First-principles data

Formula  Symmetry  Case  Theory  Remark  Result  experimental value
RbSr2BiO5  Immm  (100) surface, 8.5 Å slab  DFT-HSE06  -  electron affinity 2.35 eV  -
CaVO3  -  (100) thin film, thickness t ≈ 8 Å  DFT-HSE06  -  largest spin moment on one atom 0.928 μB  -
CaCu2O3  Pmmn  Li-for-Ca substitution, 1 of 8 replaced  DFT-r2SCAN  -  substitution energy 2.93 eV  -
PbAl2S4  P4/nbm  -  DFT-HSE06  -  density 3.974 g/cm³; mean distance to the nearest neighbour 2.378 Å; lattice constant a 7.420 Å; lattice constant c 5.912 Å; mean distance from Pb to its 8 nearest neighbours 3.138 Å  PbAl2S4 (tetragonal): density 4.08 g/cm³ (X-ray density)
PtPdNi2  R3m  (11-20) surface, 8.0 Å slab  DFT-PBEsol  -  work function 4.94 eV  -
r-TiAl2  -  Li-for-Ti substitution, 1 of 8 replaced  DFT-PBEsol  -  substitution energy 1.16 eV  -
CsRbNbCl4Br2  I-4m2  -  vdW-DF-cx  -  bulk modulus 19 GPa  -
LaYAsSb  R3m  (11-20) surface, 4.3 Å film  HSE12s  -  electron affinity 3.15 eV  -
SrPdF6  R-3m  (11-20) surface, 7.3 Å film  HISS  -  electron affinity 5.81 eV  -
SnSi6C2Ge5  P1  neutral vacancy on the C sublattice (next to 3 Si and 1 Sn), supercell size: 28 atoms, reference: pure elements  MS1  doubtful: it includes the strain energy of another functional's geometry  defect formation energy -0.49 eV  -
LiCdI3  C2/m  -  PET-MAD-S 1.6+D3(BJ) (machine-learned potential)  -  shear modulus (Hill average) 4.30 GPa; Young's modulus (Hill average) 11.55 GPa; Poisson's ratio (Hill average) 0.344  -
ZnMnSiO5  P-1  Fe substituting for Mn (site 1 of 2), 1 in 4  r2SCAN+rVV10  not the ground state; doubtful: it includes the strain energy of another functional's geometry  substitution energy 2.07 eV  -
Sr6N2OF3  C2/m  -  SevenNet-0 (machine-learned potential)  without LO-TO splitting  top optical phonon 328 cm-1  -
Y3PbC  Pm-3m  -  DFT-PBEsol  -  volume 22.9 Å³/atom  -
Ta3MoS6Se2  Imm2  neutral vacancy on the Ta sublattice (next to 4 S and 2 Se), supercell size: 24 atoms, reference: pure elements  PET-OMat-S (machine-learned potential)  doubtful: it includes the strain energy of another functional's geometry  defect formation energy 5.64 eV  -
Ti3S  Cmcm  -  DFT-PBEsol  -  elastic Debye temperature 528.7 K  -